First-principles data

Mo4Rh8Co3Ni in Cm / r²SCAN+rVV10 (remark: doubtful: it includes the strain energy of another functional's geometry) / formation energy -0.1 eV per atom